DFT results

| Formula | Symmetry | Case | Functional | Result | experiment |
|---|---|---|---|---|---|
| Al₂SeS | P3̄m1, trigonal | 2D sheet, 1L | PBE+D3(BJ) | energy of formation -0.73 eV/atom | - |
| rock-salt vanadium carbide | - | (001) surface plane, 8.2 Å thin film | DFT (PBEsol) | surface energy 1.49 J/m2 | VC (Fm-3m): mean surface energy 1.35 J/m² |
| B2 PtAl | - | - | optB88-vdW | density of states within about 0.2 eV of the Fermi level 0.336 states/eV per atom | - |
| NbWO₄ | Cmmm, orthorhombic | - | DFT-LDA | density of states within about 0.2 eV of the Fermi level 0.495 states/eV per atom | - |